First-principles data

## bare Ru(0001), reaction Si(nBu)(OH)3 → C4H11O3Si* + H* (by C-H scission; Si(nBu)(OH)3 = butyltrihydroxysilane), 1.01 nm² cell
r²SCAN+rVV10 results
remark: not checked against measurements
reaction energy (from the separated reactants to the adsorbed products, with the surface annealed): -2.15 eV

## first transition state in the aqueous cleavage of the Si-O bond of Si(OH)2-O in the ring Si(OH)2O(SiH2O) (a cluster model of strained SiO2) by acid hydrolysis with H3O⁺, 3 further explicit waters, etchant at 1 mol/L, associative path; at this point: Si-O forms
B3LYP-D4/C-PCM results
Si-O distance (bond to the leaving group): 1.698 Å
magnitude of the imaginary frequency: 81 cm-1
Si-O distance (forming bond): 2.707 Å
angle between the forming bond and the bond to the leaving group: 83 degrees

## the reaction CH3NH2* → CH3* + NH2* on Rh(111)
RPBE//rev-vdW-DF2 results
remark: not checked against measurements
reaction energy (each species adsorbed separately): 0.47 eV

## amorphous oxide with a metal composition of In:Ga:Zn = 5:1:6, In atom (neighbours O at 2.10, 2.12, 2.13, 2.19 and 2.21 Å; nearest metal Zn at 2.97 Å; 4.06 Å from the defect) at an O vacancy (charge +1; the missing O was bonded to 1 In, 1 Ga and 2 Zn; nearest metals Ga at 1.9 Å, In at 2.0 Å, Zn at 2.0 Å, Zn at 2.8 Å and Zn at 2.9 Å)
DFT (r2SCAN) results
remark: not checked against measurements; a learned potential made the glass; it may ionize in a larger cell; this method's Ga and In couplings were 30 to 70% too small in two measured radicals; the isotropic part lacks core polarization; this form is never the stable one in HSE06
isotropic ¹¹⁵In hyperfine coupling: 100 MHz
principal ¹¹⁵In hyperfine value (smallest in size): 98.0 MHz
principal ¹¹⁵In hyperfine value (middle in size): 98.0 MHz
principal ¹¹⁵In hyperfine value (largest in size): 103 MHz